Computed values

Calculations on Ba₃Te₂Se (Immm) with r²SCAN+rVV10 yield a Ba 5p PDOS per atom integrated over occupied states of 6.0, a band center ε_5p − E_VBM of occupied Ba states of -12.45 eV, a Te 5s PDOS per atom integrated over occupied states of 1.9, a band center ε_5s − E_VBM of occupied Te states of -9.25 eV, a Te 5p PDOS per atom integrated over occupied states of 5.4 and a band center ε_5p − E_VBM of occupied Te states of -0.94 eV.
With r²SCAN, we obtain for Ca6Ni2Cu (Immm) a ρλ along the worst axis of 30.0 ×10⁻¹⁶ Ω m².